Simulation summary

Calculations on monoclinic AgTiVO5 in C2/c, no. 15 with r²SCAN shifted to the HSE06 gap yield a long-wavelength limit of the optical refractive index n∞ of 2.32, an ion-clamped dielectric constant of 5.36, a n(589 nm) of 2.45, a long-wavelength birefringence of 0.156, a 589 nm birefringence of 0.203 and an Abbe coefficient of 11.

Calculations on monoclinic RbK3Cd2Pb2 in Pm, no. 6 with r²SCAN shifted to the HSE06 gap yield a long-wavelength limit of the optical refractive index n∞ of 3.70, an ion-clamped dielectric constant of 13.7, a n(589 nm) of 3.05, a long-wavelength birefringence of 0.910, a 589 nm birefringence of 1.351 and a direct absorption edge (α = 1 μm⁻¹) of 0.54 eV.

With r²SCAN+rVV10 shifted to the HSE06 gap, we obtain for Cs2RbUBr8 in P2/m a long-wavelength limit of the optical refractive index n∞ of 1.89, an ion-clamped dielectric constant of 3.59, a n(589 nm) of 1.62, a long-wavelength birefringence of 0.176, a 589 nm birefringence of 0.567 and a direct absorption edge (α = 1 μm⁻¹) of 1.35 eV.

Calculations on trigonal Bi3SeBr7 in P3m1, no. 156 with r²SCAN shifted to the HSE06 gap + spin-orbit coupling yield a long-wavelength limit of the optical refractive index n∞ of 2.55, an ion-clamped dielectric constant of 6.51, a n(589 nm) of 2.98, a long-wavelength birefringence of 0.120, a 589 nm birefringence of 0.263 and a direct absorption edge (α = 1 μm⁻¹) of 2.28 eV.

With r²SCAN+U shifted to the HSE06 gap, we obtain for monoclinic KNaCoO3 in C2/c, no. 15 a long-wavelength limit of the optical refractive index n∞ of 2.08, an ion-clamped dielectric constant of 4.34, a n(589 nm) of 2.34, a long-wavelength birefringence of 0.403, a 589 nm birefringence of 0.487 and a direct absorption edge (α = 1 μm⁻¹) of 2.35 eV.

With r²SCAN+rVV10 shifted to the HSE06 gap, we obtain for triclinic C24H26Cd2N4O10 in P-1, no. 2 a long-wavelength limit of the optical refractive index n∞ of 1.75, an ion-clamped dielectric constant of 3.05, a n(589 nm) of 1.79, a long-wavelength birefringence of 0.338, a 589 nm birefringence of 0.391 and an Abbe coefficient of 23.

Calculations on rhombohedral Na2TlSbCl6 in R3, no. 146 with r²SCAN+rVV10 shifted to the HSE06 gap yield a long-wavelength limit of the optical refractive index n∞ of 1.93, an ion-clamped dielectric constant of 3.72, a n(589 nm) of 2.00, a long-wavelength birefringence of 0.016, a 589 nm birefringence of 0.019 and an Abbe coefficient of 17.

Calculations on monoclinic Na2LiScF6 in P2_1/c, no. 14 with r²SCAN shifted to the HSE06 gap yield a long-wavelength limit of the optical refractive index n∞ of 1.42, an ion-clamped dielectric constant of 2.01, a n(589 nm) of 1.42, a long-wavelength birefringence of 0.005, a 589 nm birefringence of 0.005 and an Abbe coefficient of 92.

With r²SCAN+rVV10 shifted to the HSE06 gap, we obtain for triclinic C16H15FN2O4 in P-1, no. 2 a long-wavelength limit of the optical refractive index n∞ of 1.69, an ion-clamped dielectric constant of 2.84, a n(589 nm) of 1.72, a long-wavelength birefringence of 0.174, a 589 nm birefringence of 0.210 and an Abbe coefficient of 24.

Calculations on trigonal LiInSnF6 in P-31c, no. 163 with r²SCAN shifted to the HSE06 gap yield a long-wavelength limit of the optical refractive index n∞ of 1.65, an ion-clamped dielectric constant of 2.71, a n(589 nm) of 1.68, a long-wavelength birefringence of 0.002, a 589 nm birefringence of 0.002 and an Abbe coefficient of 27.

With r²SCAN+rVV10 shifted to the HSE06 gap, we obtain for Cs2ReBrCl5 in I4mm a long-wavelength limit of the optical refractive index n∞ of 1.86, an ion-clamped dielectric constant of 3.46, a n(589 nm) of 1.91, a long-wavelength birefringence of 0.036, a 589 nm birefringence of 0.048 and an Abbe coefficient of 20.

Calculations on orthorhombic Hg2PBr in Pmma, no. 51 with r²SCAN+rVV10 shifted to the HSE06 gap yield a long-wavelength limit of the optical refractive index n∞ of 2.64, an ion-clamped dielectric constant of 6.97, a n(589 nm) of 3.10, a long-wavelength birefringence of 0.451, a 589 nm birefringence of 1.076 and a direct absorption edge (α = 1 μm⁻¹) of 2.12 eV.

Calculations on triclinic C12H23Al2NO in P-1, no. 2 with r²SCAN+rVV10 shifted to the HSE06 gap yield a long-wavelength limit of the optical refractive index n∞ of 1.65, an ion-clamped dielectric constant of 2.72, a n(589 nm) of 1.68, a long-wavelength birefringence of 0.174, a 589 nm birefringence of 0.197 and an Abbe coefficient of 33.

With r²SCAN shifted to the HSE06 gap + spin-orbit coupling, we obtain for monoclinic K2LaBiTe4 in P2/m, no. 10 a long-wavelength limit of the optical refractive index n∞ of 2.93, an ion-clamped dielectric constant of 8.56, a n(589 nm) of 3.96, a long-wavelength birefringence of 0.379, a 589 nm birefringence of 1.231 and a direct absorption edge (α = 1 μm⁻¹) of 1.68 eV.

With r²SCAN+U shifted to the HSE06 gap, we obtain for monoclinic Li3VF6 a long-wavelength limit of the optical refractive index n∞ of 1.45, an ion-clamped dielectric constant of 2.11, a n(589 nm) of 1.46, a long-wavelength birefringence of 0.034, a 589 nm birefringence of 0.036 and an Abbe coefficient of 76.

With r²SCAN+U shifted to the HSE06 gap, we obtain for monoclinic Mn(CO3)2 in P2_1/c, no. 14 a long-wavelength limit of the optical refractive index n∞ of 2.17, an ion-clamped dielectric constant of 4.71, a n(589 nm) of 2.35, a long-wavelength birefringence of 0.355, a 589 nm birefringence of 0.414 and an Abbe coefficient of 6.9.

With r²SCAN shifted to the HSE06 gap, we obtain for monoclinic SrAlTaO5 in C2/c, no. 15 a long-wavelength limit of the optical refractive index n∞ of 1.87, an ion-clamped dielectric constant of 3.50, a n(589 nm) of 1.90, a long-wavelength birefringence of 0.021, a 589 nm birefringence of 0.026 and an Abbe coefficient of 39.

With r²SCAN+U shifted to the HSE06 gap, we obtain for monoclinic TlTiF4 in C2/c, no. 15 a long-wavelength limit of the optical refractive index n∞ of 1.72, an ion-clamped dielectric constant of 2.96, a n(589 nm) of 1.75, a long-wavelength birefringence of 0.023, a 589 nm birefringence of 0.024 and an Abbe coefficient of 35.

With r²SCAN+U+rVV10 shifted to the HSE06 gap, we obtain for Cs2Co(CO3)2 in C2/m a long-wavelength limit of the optical refractive index n∞ of 1.70, an ion-clamped dielectric constant of 2.91, a n(589 nm) of 1.72, a long-wavelength birefringence of 0.152, a 589 nm birefringence of 0.164 and an Abbe coefficient of 52.

Calculations on Bi3Mg2Nb3O14 in R-3m with r²SCAN shifted to the HSE06 gap yield a long-wavelength limit of the optical refractive index n∞ of 2.40, an ion-clamped dielectric constant of 5.77, a n(589 nm) of 2.52, a long-wavelength birefringence of 0.139, a 589 nm birefringence of 0.179 and an Abbe coefficient of 15.

Calculations on trigonal Cs3AgCr2O8 in P-3m1, no. 164 with r²SCAN shifted to the HSE06 gap yield a long-wavelength limit of the optical refractive index n∞ of 1.94, an ion-clamped dielectric constant of 3.75, a n(589 nm) of 2.00, a long-wavelength birefringence of 0.003, a 589 nm birefringence of 0.009 and an Abbe coefficient of 20.

Calculations on monoclinic RbPaCl5 in C2/c, no. 15 with r²SCAN+rVV10 shifted to the HSE06 gap yield a long-wavelength limit of the optical refractive index n∞ of 1.69, an ion-clamped dielectric constant of 2.84, a n(589 nm) of 1.71, a long-wavelength birefringence of 0.054, a 589 nm birefringence of 0.058 and an Abbe coefficient of 44.

With r²SCAN shifted to the HSE06 gap + spin-orbit coupling, we obtain for monoclinic Cs5I3Br2 in C2/m, no. 12 a long-wavelength limit of the optical refractive index n∞ of 1.68, an ion-clamped dielectric constant of 2.81, a n(589 nm) of 1.71, a long-wavelength birefringence of 0.002, a 589 nm birefringence of 0.003 and an Abbe coefficient of 29.

Calculations on triclinic C6H5Cl3Se in P-1, no. 2 with r²SCAN+rVV10 shifted to the HSE06 gap yield a long-wavelength limit of the optical refractive index n∞ of 2.06, an ion-clamped dielectric constant of 4.25, a n(589 nm) of 2.17, a long-wavelength birefringence of 0.098, a 589 nm birefringence of 0.109 and an Abbe coefficient of 12.